First-principles data

Compound & Symmetry & System & Theory & Remark & Result \\
\hline
RuSi & Pm-3m & dissolved Ti, rich limits set by the pure elements or spontaneous vacancies, ignoring other compounds & PBEsol on r²SCAN geometries & the same calculation in r2SCAN missed its lab check & Q (V_Si mechanism, equilibrium, Ru-rich, from the most stable site) 3.76 eV; equilibrium E$_{a}$ for Si-vacancy-assisted diffusion from the ground-state site, Si-rich 4.68 eV \\
amorphous In-Ga oxide (In:Ga = 3:1) & - & In atom (bonded to 6 O; 3.29 Å from the defect) at interstitial H (charge -1; as H on metal; nearest metals In at 1.8 Å, Ga at 2.1 Å, In at 2.7 Å, In at 2.9 Å and In at 3.3 Å) & r2SCAN meta-GGA & such values missed their lab check, which had only other elements; a learned potential made the glass; usually not the lowest form at this charge & C_Q (e²qQ/h) of ¹¹⁵In -185 MHz; η$_{Q}$ 0.21 \\
H-saturated 4H-SiC(0001) in which each topmost Si carries one H & - & recoil ejection of C from the surface, C recoil at polar 25° from the outward normal, random open azimuth, C 2.10 Å below the topmost atom with 4 bonds to surface Si atoms, 0.98 nm² slab cell, 0 K & r²SCAN molecular dynamics & not checked against measurements; it probably has to squeeze past another atom & critical recoil energy 19.2 eV; threshold recoil energy / frozen-atom removal energy 1.45 \\
(111)-oriented germanium in which every top surface atom carries one H atom & - & etch step (*Ge)SiBr3 → *GeBr + SiBr2(g) (SiBr2 leaving), in-plane cell area of 1.25 nm² & r²SCAN+rVV10 & this method missed its lab check on barriers; the saddle may be that of another motion & activation energy barrier 1.75 eV; reverse barrier from the adsorbed products 0.23 eV; effective barrier (largest energy rise from an earlier to a later state along the pathway, including desorption) 2.04 eV \\
Ca-W co-doped m-HfO$_{2}$ (P21/c), 3.12 cat% Ca and 3.12 cat% W & - & zero pressure, one Hf$_{30}$CaWO$_{64}$ SQS & r2SCAN meta-GGA & - & mean static dielectric constant at fixed strain 18.3; lowest principal low-frequency permittivity at constant strain, electronic plus ionic 14.9; intermediate principal static dielectric constant at constant strain 19.1; largest principal static ε$_{r}$ at constant strain 20.8 \\
bare Au(111) & - & reaction NH3 → NH2* + H* (dissociative adsorption), 1.16 nm² cell & r²SCAN+rVV10 & - & zero-point correction to E$_{a}$ from the adsorbed state -0.25 eV; change in the transition-state energy on including ZPE, versus separated reactants -0.16 eV; zero-point energy correction to the adsorption energy before reaction 0.09 eV; ZPE(product) − ZPE(separated reactants) -0.14 eV \\
orthorhombic TiSi & Pnma, orthorhombic & diffusion of interstitial Mn, cell edges ordered b < c < a & RPBE on r²SCAN geometries & - & transition-state manganese magnetic moment 0 μB \\
cubic ZrC & Fm$\bar{3}$m, cubic & diffusion of interstitial B & RPBE on rescaled r²SCAN geometries & not checked against measurements & migration barrier for 3D diffusion without ZPE correction 0.46 eV; E$_{m}$ for 3D diffusion (incl. r2SCAN ZPE) 0.46 eV \\